Within DFT-r2SCAN, Na3GaP2 in Ibam is found to have a crystal density of 2.46 g cm⁻³, an energy relative to competing phases of -2 meV per atom and an energy of cohesion of 2.68 eV atom⁻¹.

Al3O6Ru in R-3, #148 was studied in DFT-r2SCAN, where its crystal density equals 5.10 g cm⁻³, its energy relative to competing phases equals 77 meV per atom and its energy of cohesion equals 6.08 eV atom⁻¹.

Within DFT-r2SCAN, Ge4ScTe2 in R-3m, #166 is found to have a crystal density of 5.21 g cm⁻³, an energy relative to competing phases of 116 meV per atom, an energy of cohesion of 3.85 eV atom⁻¹ and a DOS at E_F of 0.30 per eV per atom.

ordered In1.75Ga0.25O3 in C2/c, #15 was studied in DFT-r2SCAN, where its crystal density equals 6.98 g cm⁻³, its energy relative to competing phases equals 19 meV per atom and its energy of cohesion equals 4.55 eV atom⁻¹.

Within r2SCAN+U, Cu2HfNd3O28PS3Te4 in P1, #1 is found to have a crystal density of 5.28 g cm⁻³ and an energy relative to competing phases of 28 meV per atom.

Li2Mg2O9W2 in P-3c1, #165 was studied in DFT-r2SCAN, where its crystal density equals 5.95 g cm⁻³, its energy relative to competing phases equals 10 meV per atom and its energy of cohesion equals 5.79 eV atom⁻¹.

AgNi2SnTe2 in P63/mmc, #194 was studied in DFT-r2SCAN, where its crystal density equals 8.19 g cm⁻³, its energy of cohesion equals 3.49 eV atom⁻¹ and its DOS at E_F equals 0.379 per eV per atom.

BFe5Ge2 in I4/mcm, #140 was studied in DFT-r2SCAN, where its crystal density equals 7.99 g cm⁻³, its energy relative to competing phases equals 115 meV per atom, its energy of cohesion equals 4.67 eV atom⁻¹ and its DOS at E_F equals 0.64 per eV per atom.

Within DFT-r2SCAN, AlFe4Si3 in P4/mmm, #123 is found to have a crystal density of 6.69 g cm⁻³, an energy relative to competing phases of 1 meV per atom, an energy of cohesion of 4.83 eV atom⁻¹ and a DOS at E_F of 0.26 per eV per atom.

B6Bi4Hf12Pb5 in P-62m, #189 was studied in DFT-r2SCAN, where its crystal density equals 11.62 g cm⁻³, its energy relative to competing phases equals 37 meV per atom, its energy of cohesion equals 5.54 eV atom⁻¹ and its DOS at E_F equals 0.33 per eV per atom.

Within r2SCANh, B6N6Zn in P-62m, #189 is found to have a crystal density of 2.39 g cm⁻³ and an energy relative to competing phases of 84 meV per atom.

Within DFT-r2SCAN, Ca4Te5Tl2 in P-3m1, #164 is found to have a crystal density of 5.32 g cm⁻³ and an energy of cohesion of 3.65 eV atom⁻¹.

Within DFT-r2SCAN, N8RbTi6 in P21/m, #11 is found to have a crystal density of 4.32 g cm⁻³, an energy of cohesion of 6.08 eV atom⁻¹ and a DOS at E_F of 0.254 per eV per atom.

Within DFT (LDA), AsGeTa in P4/nmm, #129 is found to have a crystal density of 11.19 g cm⁻³, an energy relative to competing phases of -9 meV per atom and a DOS at E_F of 0.28 per eV per atom.

Sr2NiIrO6 in P21/c was studied in r2SCAN+U, where its crystal density equals 7.12 g cm⁻³ and its energy relative to competing phases equals -39 meV per atom.

Pb2Ta2O7 in P2/c was studied in DFT-r2SCAN, where its crystal density equals 9.31 g cm⁻³, its energy relative to competing phases equals 56 meV per atom and its energy of cohesion equals 6.24 eV atom⁻¹.

Within DFT-r2SCAN, Na8Al6HSi6O26Br in P1 is found to have a crystal density of 2.40 g cm⁻³, an energy relative to competing phases of 18 meV per atom and an energy of cohesion of 5.59 eV atom⁻¹.

Ge5La3 in P-62c, #190 was studied in DFT-r2SCAN, where its crystal density equals 6.51 g cm⁻³, its energy relative to competing phases equals -16 meV per atom, its energy of cohesion equals 4.75 eV atom⁻¹ and its DOS at E_F equals 0.25 per eV per atom.

Experiment gives O2Zr (Fm-3m) a density of 5.89 g/cm³ (cubic, single crystal, synthetic gem cubic zirconia). Experiment gives O2Zr (monoclinic, P21/c) a cohesive energy of 7.562 eV per atom (0 K). Within DFT-r2SCAN, cubic O2Zr is found to have a crystal density of 6.21 g cm⁻³, an energy relative to competing phases of 56 meV per atom and an energy of cohesion of 7.46 eV atom⁻¹.

Within DFT-r2SCAN, Sr23SiO24 in Cm is found to have a crystal density of 4.88 g cm⁻³, an energy relative to competing phases of 76 meV per atom and an energy of cohesion of 5.27 eV atom⁻¹.

AsMo3O16Rb8 in P-1, #2 was studied in r2SCAN+U, where its crystal density equals 3.81 g cm⁻³ and its energy relative to competing phases equals 34 meV per atom.

Within DFT-r2SCAN, GeY in Cmcm, #63 is found to have a crystal density of 5.87 g cm⁻³, an energy relative to competing phases of 28 meV per atom, an energy of cohesion of 4.95 eV atom⁻¹ and a DOS at E_F of 0.46 per eV per atom.

Within DFT-r2SCAN, AlPt2Y in P63/mmc, #194 is found to have a crystal density of 11.27 g cm⁻³, an energy relative to competing phases of 18 meV per atom, an energy of cohesion of 6.03 eV atom⁻¹ and a DOS at E_F of 0.49 per eV per atom.

Al3BaSi in P4/mmm, #123 was studied in DFT-r2SCAN, where its crystal density equals 3.54 g cm⁻³, its energy relative to competing phases equals 55 meV per atom, its energy of cohesion equals 3.77 eV atom⁻¹ and its DOS at E_F equals 0.29 per eV per atom.